Calculated properties

- a-TiO₂ (4.1 OH/nm²), reaction C5H13O3Si* + H2 → C5H14O3Si + H* at a full inhibitor layer of trimethoxy(propyl)silane (bound by Si(nPr)(OMe)3 + H* → SiC5H13O2* + CH4O; 2.0 per nm²), 1.46 nm² supercell, gas pressure 10 Pa: transition-state theory on optB88-vdW//r²SCAN+rVV10 (remark: r2SCAN+rVV10 missed its lab check on layers' densities and losses; one patch of a glass that a learned potential made; with estimated vibrations) Arrhenius activation energy for reaction from the adsorbed state (250 °C) 1.94 eV, log10 of the rate constant from the adsorbed state in s⁻¹ at 250 °C -7.4, base-10 logarithm of the reverse rate coefficient in s⁻¹ at 250 °C 12.2, Arrhenius activation energy of the gaseous product's desorption step, 250 °C 1.12 eV, 250 °C desorption rate constant of the gaseous product, as log10(k/s⁻¹) 11.0, log10 of the reaction probability per surface collision at 250 °C -22.7
- a-Al₂O₃ (7.2 OH/nm²), reaction [C2H3O2]* + Hf(NMe2)4 → NMe2* + [C2H3O2]Hf(NMe2)3* (Hf(NMe2)4 = tetrakis(dimethylamido)hafnium) at a full inhibitor layer of acetic acid (bound by AcOH + OH* → C2H3O2* + H2O; 5.4 per nm²), less one molecule per cell,, 1.11 nm² supercell, gas pressure 10 Pa: transition-state theory on rev-vdW-DF2//r²SCAN+rVV10 (remark: not checked against measurements; one patch of a glass that a learned potential made; the reference layer relaxed to a lower form; the slab has a lower form; with estimated vibrations) Arrhenius activation energy for reaction from the adsorbed state (250 °C) 1.86 eV, log10 of the rate constant from the adsorbed state in s⁻¹ at 250 °C -4.8, log10 of the gross forward rate per site in s⁻¹ at 250 °C, not corrected for the reverse reaction -16.0
- amorphous SiO₂ with a methylated surface, used as a model of SiOCH, having 2.8 Si-CH₃ and 1.4 OH per square nanometer, reaction O-H* + SnCl4 → O-SnCl3* + HCl, 1.45 nm² supercell, gas pressure 10 Pa: transition-state theory on HSE06-D3(BJ)//r²SCAN+rVV10 (remark: r2SCAN+rVV10 missed its lab check on sticking probabilities; one patch of a glass that a learned potential made; the slab may have a lower form) Arrhenius activation energy for reaction from the adsorbed state (250 °C) 0.70 eV, log10 of the rate constant from the adsorbed state in s⁻¹ at 250 °C 5.8, base-10 logarithm of the reverse rate coefficient in s⁻¹ at 250 °C 8.9, log10 of the reaction probability per surface collision at 250 °C -5.7
- Mo (110), bare, reaction [C6H5N]H* + Mo(NMe2)4 → [C6H5N]Mo(NMe2)3* + HNMe2 (Mo(NMe2)4 = tetrakis(dimethylamido)molybdenum) at a full inhibitor layer of aniline (bound by aniline → C6H6N* + ½ H2; 2.6 per nm²), 1.54 nm² supercell, gas pressure 10 Pa: transition-state theory on r²SCAN+rVV10 (remark: not checked against measurements; with estimated vibrations) Arrhenius activation energy for reaction from the adsorbed state (250 °C) 1.58 eV, log10(ν / s⁻¹) of the reaction out of the adsorbed state at 250 °C 9.4, log10 of the rate constant from the adsorbed state in s⁻¹ at 250 °C -5.8, base-10 logarithm of the reverse rate coefficient in s⁻¹ at 250 °C 1.7, log10 of the reaction probability per surface collision at 250 °C -18.2
- a-HfO₂ (6.7 OH/nm²), reaction O-[C6H11]* + Hf(NMe2)4 → O-Hf(NMe2)3* + [C6H11]NMe2 (Hf(NMe2)4 = tetrakis(dimethylamido)hafnium) at a full inhibitor layer of 3-hexyne (bound by hexyne + H* → C6H11*; 2.5 per nm²), 1.19 nm² supercell, gas pressure 10 Pa: transition-state theory on optB88-vdW//r²SCAN+rVV10 (remark: not checked against measurements; an unconfirmed saddle; one patch of a glass that a learned potential made; with estimated vibrations) Arrhenius activation energy for reaction from the adsorbed state (250 °C) 1.45 eV, log10 of the rate constant from the adsorbed state in s⁻¹ at 250 °C -5.0, base-10 logarithm of the reverse rate coefficient in s⁻¹ at 250 °C 0.1, log10 of the reaction probability per surface collision at 250 °C -15.4
- Si₀.₅Ge₀.₅(100)(2×1) at 1 ML H coverage (one H on each dimer atom), reaction Ge-H* + SiH4 → Ge-SiH3* + H2, 1.22 nm² supercell, gas pressure 10 Pa: transition-state theory on ωB97M-V//r²SCAN+rVV10 (remark: r2SCAN+rVV10 missed its lab check on sticking probabilities; one random arrangement of the alloy) Arrhenius activation energy for reaction from the adsorbed state (250 °C) 2.34 eV, log10 of the rate constant from the adsorbed state in s⁻¹ at 250 °C -10.6, base-10 logarithm of the reverse rate coefficient in s⁻¹ at 250 °C -13.1, log10 of the reaction probability per surface collision at 250 °C -22.7
- Cu2O(100) with 5.6 bridging OH per nm² (a model of copper's native oxide), reaction O-H* + MoCl5 → O-MoCl4* + HCl at a full inhibitor layer of butylphosphonic acid (bound by BuPO3H2 + OH* → PC4H10O3* + H2O; 5.6 per nm²), less one molecule per cell,, 1.43 nm² cell, gas at 10 Pa: transition-state theory on optB88-vdW//r²SCAN+rVV10 (remark: not checked against measurements; a higher saddle may lie on the way; a surface atom is drawn up, over an unknown barrier; an unconfirmed saddle; its electronic state is in doubt; the adsorbed precursor is ionized, so this holds only at about one per cell; the reference layer relaxed to a lower form; with estimated vibrations) Arrhenius activation energy for reaction from the adsorbed state (400 °C) 1.19 eV, log10 of the rate constant from the adsorbed state in s⁻¹ at 400 °C 2.4
- NH₂/NH-terminated amorphous Si₃N₄ (4.3 NH₂/nm², 4.3 NH/nm²), reaction N-H* + MoOF4 → N-MoOF3* + HF at a full inhibitor layer of acetic acid (bound by AcOH + NH2* → C2H3O2* + NH3; 4.3 per nm²), less one molecule per cell,, 1.16 nm² supercell, gas pressure 10 Pa: transition-state theory on rev-vdW-DF2//r²SCAN+rVV10 (remark: not checked against measurements; its edge-sharing tetrahedra may be unusually reactive; one patch of a glass that a learned potential made; the slab has a lower form; with estimated vibrations) Arrhenius activation energy for reaction from the adsorbed state (400 °C) 1.15 eV, log10 of the rate constant from the adsorbed state in s⁻¹ at 400 °C 4.6, base-10 logarithm of the reverse rate coefficient in s⁻¹ at 400 °C 7.0, Arrhenius activation energy of the gaseous product's desorption step, 400 °C 0.41 eV, 400 °C desorption rate constant of the gaseous product, as log10(k/s⁻¹) 11.1, log10 of the reaction probability per surface collision at 400 °C -4.7